When orthorhombic CaPtGe$_2$ [Immm] (crystal structure from r²SCAN, cell edges a, b, c in order of increasing length) is calculated with HSE06 + Boltzmann transport with a constant mean free path (remark: the same calculation in r2SCAN missed its lab check; a component's sign depends on the scattering that is assumed; so anisotropic that a polycrystal's value can lie far from the mean), the ordinary R$_H$ at 295 K (H ∥ a, low-field limit, negative if electron-like) is -3.20 ×10⁻¹⁰ m³/C, the ordinary R$_H$ (B ∥ b, B → 0, 295 K) is 1.32 ×10⁻¹⁰ m³/C, the ordinary weak-field Hall coefficient at 295 K with the field along the c axis (negative for electron-like carriers) is 0.980 ×10⁻¹⁰ m³/C and the ordinary ⟨R$_H$⟩ (295 K, B → 0, orientation average) is -0.299 ×10⁻¹⁰ m³/C. When tetragonal CaNi$_2$Si$_2$ [I4/mmm] (cell and coordinates from the r²SCAN meta-GGA) is calculated with LAK + Boltzmann transport with a constant mean free path (remark: the same calculation in r2SCAN missed its lab check), the ordinary R$_H$ at 295 K (H ∥ a, low-field limit, negative if electron-like) is 0.211 ×10⁻¹⁰ m³/C, the ordinary weak-field Hall coefficient at 295 K with the field along the c axis (negative for electron-like carriers) is 0.971 ×10⁻¹⁰ m³/C and the ordinary ⟨R$_H$⟩ (295 K, B → 0, orientation average) is 0.464 ×10⁻¹⁰ m³/C. When orthorhombic Y$_3$In$_5$ [Cmcm] (r²SCAN meta-GGA geometry, axes labelled c, a, b from longest to shortest) is calculated with r2SCAN + Boltzmann transport with a constant relaxation time (remark: this method missed its lab check on Hall coefficients for a constant mean free path; the mean Hall coefficient's sign depends on the scattering that is assumed), the ordinary R$_H$ at 295 K (H ∥ a, low-field limit, negative if electron-like) is -1.19 ×10⁻¹⁰ m³/C, the ordinary R$_H$ (B ∥ b, B → 0, 295 K) is -5.42 ×10⁻¹⁰ m³/C, the ordinary weak-field Hall coefficient at 295 K with the field along the c axis (negative for electron-like carriers) is -5.59 ×10⁻¹⁰ m³/C and the ordinary ⟨R$_H$⟩ (295 K, B → 0, orientation average) is -4.07 ×10⁻¹⁰ m³/C. When LaMg3 [Fm-3m] (r2SCAN structure) is calculated with PBEsol + Boltzmann transport with a constant mean free path (remark: the same calculation in r2SCAN missed its lab check), the ordinary Hall coefficient for ω$_{cτ}$ ≪ 1 at 295 K (R$_H$ < 0 for electrons) is -1.95 ×10⁻¹⁰ m³/C. We ran r2SCAN + Boltzmann transport with electron-phonon scattering on ScNi2In [Fm-3m] (remark: this method missed its lab check on Hall coefficients for a constant mean free path) and found that its ordinary Hall coefficient for ω$_{cτ}$ ≪ 1 at 295 K (R$_H$ < 0 for electrons) is 0.878 ×10⁻¹⁰ m³/C and its Hall mobility limited by electron-phonon scattering at T = 295 K is 6.0 cm²/(V s). When monoclinic BaTl$_4$ [C2/m] (r2SCAN-optimized geometry with lattice parameters b < c < a) is calculated with LAK + Boltzmann transport with a constant mean free path (remark: the same calculation in r2SCAN missed its lab check), the ordinary ⟨R$_H$⟩ (295 K, B → 0, orientation average) is 4.83 ×10⁻¹⁰ m³/C. We ran HSE06 + Boltzmann transport with a constant mean free path on cubic ZrCu$_2$Cd [Fm-3m] (cell and coordinates from the r²SCAN meta-GGA) (remark: the same calculation in r2SCAN missed its lab check) and found that its ordinary Hall coefficient for ω$_{cτ}$ ≪ 1 at 295 K (R$_H$ < 0 for electrons) is 4.15 ×10⁻¹⁰ m³/C. When orthorhombic RbAu$_3$Ga$_2$ [Pnma] (r2SCAN-optimized geometry with lattice parameters b < c < a) is calculated with r2SCAN + SOC + Boltzmann transport with a constant relaxation time (remark: the same calculation in r2SCAN missed its lab check on Hall coefficients for a constant mean free path; so anisotropic that a polycrystal's value can lie far from the mean), the ordinary R$_H$ at 295 K (H ∥ a, low-field limit, negative if electron-like) is -1.63 ×10⁻¹⁰ m³/C, the ordinary R$_H$ (B ∥ b, B → 0, 295 K) is 25.4 ×10⁻¹⁰ m³/C, the ordinary weak-field Hall coefficient at 295 K with the field along the c axis (negative for electron-like carriers) is 5.15 ×10⁻¹⁰ m³/C and the ordinary ⟨R$_H$⟩ (295 K, B → 0, orientation average) is 9.65 ×10⁻¹⁰ m³/C.